{"formula": "NbWMo4", "sg": "Cmm2", "case": "(100) surface, 9.5 Å film", "xc": "HSE06", "density of states N(E) averaged over approximately E_F ± 0.2 eV [states/eV per atom]": 0.624}
{"formula": "cubic tantalum dihydride", "sg": "Fm-3m, No. 225", "xc": "LDA", "density of states N(E) averaged over approximately E_F ± 0.2 eV [states/eV per atom]": 0.346, "average band velocity magnitude at E_F [10⁵ m/s]": 5.635}
{"formula": "tetragonal Ir2SrSi2", "sg": "P4/nmm, No. 129", "xc": "HSE06", "density of states N(E) averaged over approximately E_F ± 0.2 eV [states/eV per atom]": 0.348}
{"formula": "Hf2IrAl3", "sg": "P63/mmc", "case": "(10-10) surface, 13.5 Å film", "xc": "r²SCAN", "density of states N(E) averaged over approximately E_F ± 0.2 eV [states/eV per atom]": 0.775}